First-principles data

- InGa3Al2N6(10-10) surface [P31m, #157], 14.5 Å thick film: MVS conduction band minimum below the vacuum level 3.58 eV